1. BaCrP₂O₇ (space group P-1, triclinic): r2SCAN+U computed volume deformation potential of the minimum direct band gap -0.92 eV, relative change in magnetic moment per unit volumetric strain, (dM/M)/(dV/V) 0.00, bulk modulus −V(∂P/∂V) 50.3 GPa
2. TaNb₂Mn₃ (space group P4/mmm, tetragonal): r2SCAN meta-GGA formation energy -0.03 eV per atom